Simulation summary

According to PET-OMat-S (machine-learned potential), a neutral Mn antisite on the Ga site in Heusler Co2MnGa (32-atom cell, from the pure elements) has a defect formation energy of 0.97 eV.
At the PBEsol level, a neutral Al vacancy in Sc3AlN4 (C2/m) (32-atom cell, from the pure elements) (remark: doubtful) shows a defect formation energy of 7.79 eV.
According to PBEsol, a neutral Zn vacancy (site 3 of 5) in CdZn5S3Se3 (P3m1) (36-atom cell, from the pure elements) (remark: doubtful) has a defect formation energy of 3.82 eV.
According to PBEsol, a neutral O monovacancy (site 1 of 8) in HfTi3O8 (Cm) (36-atom cell, from the pure elements) has a defect formation energy of 5.08 eV.
At the PBEsol level, a neutral Ti monovacancy in TiMoN2 (Pmm2) (32-atom cell, from the pure elements) shows a defect formation energy of 5.34 eV.
According to LDA, a neutral Cu monovacancy (4-fold site) in Cu2O (R-3m) (24-atom cell, O-rich) (remark: doubtful: it includes the strain energy of another functional's geometry) has a defect formation energy of -0.03 eV.
At the PBEsol level, a neutral Te monovacancy (site 4 of 6) in a sheet of BiSb3Te6 (20-atom cell, from the pure elements) shows a defect formation energy of 1.77 eV.
At the PBE level, a neutral Ga antisite on the Se site in a sheet of GaSe (36-atom cell, Ga-rich) shows a defect formation energy of 1.78 eV.
According to PBE, a neutral Ni-on-Al antisite in RuNiAl2 (P4/mmm) (32-atom cell, from the pure elements) (remark: doubtful: it includes the strain energy of another functional's geometry) has a defect formation energy of 1.57 eV.
At the RPBE level, a neutral Ba vacancy in cubic BaSnO3 (Pm-3m) (40-atom cell, from the pure elements) (remark: doubtful: it includes the strain energy of another functional's geometry) shows a defect formation energy of 7.76 eV.
According to MACE-MPA-0 (machine-learned potential), a neutral Sc monovacancy in ScInAlN3 (P3m1) (24-atom cell, from the pure elements) has a defect formation energy of 7.21 eV.
According to PET-OMAD-S (machine-learned potential), a neutral Se monovacancy in Cd3SeTe2 (C2) (24-atom cell, from the pure elements) has a defect formation energy of 2.05 eV.
According to PBE+D3(BJ), a neutral Ga antisite on the Al site in GaAlAsSb (P3m1) (36-atom cell, from the pure elements) (remark: doubtful: it includes the strain energy of another functional's geometry) has a defect formation energy of 0.17 eV.
According to MACE-MPA-0 (machine-learned potential), a neutral Ta monovacancy in TiTaRu2 (Fm-3m) (32-atom cell, from the pure elements) has a defect formation energy of 1.60 eV.
According to MACE-MPA-0 (machine-learned potential), a neutral Mg monovacancy in YMgBiSb (P4/nmm) (32-atom cell, from the pure elements) has a defect formation energy of -0.06 eV.
According to rSCAN, a neutral Sn antisite on the Ge site in Sn3Ge3N8 (R-3m) (28-atom cell, from the pure elements) (remark: doubtful: it includes the strain energy of another functional's geometry) has a defect formation energy of 0.37 eV.